Simulation summary

the reaction Ru(C2H5)Cp(CO)2* → Ru(C2H5)(CO)2* + (Cp)* on Ru(0001) precovered with 7.5 NH per nm², 1.59 nm² cell
functional: harmonic transition-state theory on rev-vdW-DF2
remark: this method missed its lab check on clean surfaces' barriers; the layer has a lower arrangement that the search missed; may be too fast, as any rise to the separated fragments isn't counted
log10 of the forward rate coefficient in s⁻¹ at 200 °C: -4.1
log10 of the forward rate coefficient in s⁻¹ at 300 °C: -0.7
log10 of the forward rate coefficient in s⁻¹ at 400 °C: 1.7

formation of cyclo[C(O)CCCHCHCH]* and H* from cyclo[C(O)CCHCHCHCH]* on the Ir(100) facet
functional: harmonic transition-state theory on optB88-vdW//rev-vdW-DF2
remark: the same calculation in rev-vdW-DF2 missed its lab check on barriers
log10 of the forward rate coefficient in s⁻¹ at 200 °C: 9.0
log10 of the forward rate coefficient in s⁻¹ at 300 °C: 9.9
log10 of the forward rate coefficient in s⁻¹ at 400 °C: 10.4
log10 of the reverse rate constant in s⁻¹ at 300 °C, per site at unit coverages: 7.3

the reaction CH3OH* → CH3* + OH* on Rh(111) precovered with 3.0 PF3 per nm², 1.01 nm² cell
functional: harmonic transition-state theory on RPBE//rev-vdW-DF2
log10 of the forward rate coefficient in s⁻¹ at 200 °C: -6.5
log10 of the forward rate coefficient in s⁻¹ at 300 °C: -3.1
log10 of the forward rate coefficient in s⁻¹ at 400 °C: -0.6
log10 of the reverse rate constant in s⁻¹ at 300 °C, per site at unit coverages: -1.2
log10 of the reactive sticking probability at 300 °C, assuming no blocking by the layer: -19.7